DFT results

[GLLB-SC] GeSSeSn [Pm], +1.5% shear deformation between [100] and [001]: calculated minimum direct band gap = 1.003 eV